Calculated properties

crystal & case & functional & remark & core-level I 3d5/2 binding-energy shift (relative to I bonded to Ti in gaseous titanium tetraiodide, after adding the adsorbate-free surface's work function) [eV] & initial-state part of the I 3d5/2 shift (relative to I bonded to Ti in gaseous titanium tetraiodide, after adding the adsorbate-free surface's work function) [eV] & final-state (screening) part of the I 3d5/2 shift (relative to I bonded to Ti in gaseous titanium tetraiodide, after adding the adsorbate-free surface's work function) [eV] \\
\hline
bare CoSi$_{2}$(111) slab whose topmost trilayer is Si–Co–Si & I atom (bonded to Ti, and to Si of the surface) of intact adsorbed TiI4, 0.91 nm⁻² coverage & r2SCAN ΔSCF on r2SCAN+rVV10 geometries & not checked against measurements; partly dissociated, with a bond stretched by over 18%; at best metastable, as a reacted form is lower & -1.48 & 0.70 & -2.18 \\